{"formula": "Ru(CO) adsorbed on Ru/Si-terminated CsCl-type RuSi(110)", "xc": "rev-vdW-DF2", "minimum adsorbate–surface Ru–Si distance [angstrom]": 2.29, "shortest bond from adsorbate Ru to surface Ru [angstrom]": 2.76, "length of the Ru–C bond in the adsorbed state [angstrom]": 1.88, "length of the C–O bond in the adsorbed state [angstrom]": 1.16}